Calculated properties

Zr3Ti2Ge3 (space group P63/mcm) by r²SCAN → resistivity × MFP, worst axis 31.1 ×10⁻¹⁶ Ω m²
La2Ni2Si (space group Immm) by r²SCAN → resistivity × MFP, worst axis 28.0 ×10⁻¹⁶ Ω m²